{"formula": "InMo6S8", "sg": "R-3", "case": "(11-20) surface", "xc": "r²SCAN", "surface energy per unit area [J/m²]": 0.50}